Calculated properties

## amorphous Al0.47Hf0.36La0.17O1.68
r²SCAN results
remark: a learned potential made the glass
DC dielectric constant: 14.7